DFT-PBEsol predicts that orthorhombic Nb2 Sb3 Ta1 (Imm2) (at 3 GPa) has an average volume per atom of 20.3 A^3/atom.